DFT results

[r2SCAN+rVV10] SiOₓ glass (x = 1.75, simulated as Si40O70), reaction Si-Si + H2O → Si-OH + H-Si of one molecule with one Si-Si bond, at one 2.32 Å bond picked for a low transition state and as typical, with the attacked Si bonded to 3 O and 1 Si, and the leaving Si to 3 O and 1 Si at angles of 103°, 111° and 119° to the bond, in the product (remark: the glass is a bond-switching model; other bonds change too): net Bader charge of the silicon atom under attack = 3.26 e, Bader charge of the leaving silicon = 3.16 e, QTAIM charge of the molecule's O atom = -1.51 e, AIM charge on the hydrogen atom being transferred = -0.66 e
[LDA] aluminum-doped TiO2 anatase (2 Al in place of titanium and 1 vacant oxygen site in 8 formula units), lowest arrangement found, (101) film at 0% biaxial strain, space group P-1, the ideal anatase cell's axes, single domain at 0 K and fixed strain (remark: the same calculation in r2SCAN+rVV10 missed its lab check; the anatase cell is partly reconstructed; for one orientation of the dopants; its symmetry isn't settled): static relative permittivity ε_r (lowest principal value) = 14.9, second-largest eigenvalue of the total (electronic + ionic) dielectric tensor = 19.2, maximum principal static relative permittivity = 21.9